Calculated properties

formula & symmetry & system & functional & remark & result \\
\hline
YNbO4 & P21 & - & PBE & - & shortest distance between two atoms 1.899 Å \\
ordered Mg0.75Cd0.25S & #221 & neutral Li interstitial defect (Li(i)), 32-atom supercell & PBE & - & largest shift of a host atom 0.301 Å \\
Cs3TlSn2Cl12 & #115 & - & r2SCAN & - & mean electron effective mass 0.58 electron masses \\
Sr2ZrTiO6(1 0 0) surface & #87 & 8.5 Å thick film & PBE & - & electron affinity 3.07 eV \\
PdNiGe2(1 0 0) surface & #31 & 3.6 Å thick film & r2SCAN & doubtful: it includes the strain energy of another functional's geometry & surface energy 1.16 J/m² \\
L12 NiPt3 & #221 & neutral O interstitial defect (O(i)), 32-atom supercell & r2SCAN & doubtful & net spin moment of the cell 12.01 μB \\
SnPtS2Se2 & #6 & free-standing 2D crystal, 1L & PBE+D3(BJ) & - & mean distance to the nearest neighbour 2.477 Å; height between the outermost atoms 2.936 Å; lattice constant a 3.685 Å; lattice constant b 6.362 Å \\
ordered Ba0.5Ca0.5F2 & #166 & - & HSE06@PBE & - & calculated widest gap near the Fermi level 8.371 eV; calculated gap between filled and empty levels 8.371 eV \\
RhCoPt2 & #12 & - & PBEsol & without LO-TO splitting & highest zone-center phonon frequency 232 cm⁻¹ \\
Rh3Co2Al5 & #12 & - & SevenNet-0 (machine-learned potential) & without LO-TO splitting & highest zone-center phonon frequency 304 cm⁻¹ \\
HfTaC2(1 1 0) surface & #123 & 4.5 Å thick film & PBEsol & - & density of states within about 0.2 eV of the Fermi level 0.289 states/eV per atom \\
WGeSi(1 0 0) surface & #107 & 6.5 Å thick film & PBEsol & - & work function 4.91 eV \\
Ta2N & P-31m & neutral N vacancy (site 1 of 2), 27-atom cell, N-rich & PBE & - & formation energy 3.07 eV \\
hcp Pb & P63/mmc & (0001) surface, 11.7 Å film & PBE & - & mean distance to the nearest neighbour 3.448 Å; distance between the film's outermost nuclei 8.723 Å; shortest distance between two atoms 3.448 Å \\
CuZn2GaS4 & I-42m & neutral S vacancy, 32-atom cell & PBEsol & - & mean outward shift of the defect site's first shell of neighbours -0.082 Å; largest shift of a host atom 0.630 Å \\
PdTa2S2Se4 & #12 & free-standing 2D crystal, 2-layer stack & PBE+D3(BJ) & - & density of states within about 0.2 eV of the Fermi level 0.177 states/eV per atom \\
ordered Sb2Se0.5Te2.5 & #10 & - & MACE-MPA-0+D3(BJ) (machine-learned potential) & without LO-TO splitting & highest zone-center phonon frequency 177 cm⁻¹ \\
WMoC & #18 & - & PET-MAD-S 1.6 (machine-learned potential) & without LO-TO splitting & highest zone-center phonon frequency 691 cm⁻¹ \\
Li2CaSi(1 1 0) surface & #123 & 10.0 Å thick film & PBE & doubtful & density of states within about 0.2 eV of the Fermi level 0.867 states/eV per atom \\
Cu3Au-type Pt3Cd & - & neutral C interstitial defect (C(i)), supercell of 32 atoms, under platinum-rich conditions & PBEsol & - & formation energy 0.84 eV \\
Si3C5 & #215 & - & HSE06@PBE & - & calculated widest gap near the Fermi level 2.276 eV; calculated gap between filled and empty levels 2.276 eV \\
2H-tungsten ditelluride & - & free-standing 2D crystal, 3-layer stack & rev-vdW-DF2 & doubtful & hole mass (harmonic mean over directions) 0.418 m_e \\
SiS2 & P21/c & sheet, 1 layer & PBE+D3(BJ) & - & ionization potential 6.47 eV \\
CsRbS3 & #36 & - & SevenNet-l3i5 (machine-learned potential) & - & formation energy -0.83 eV per atom \\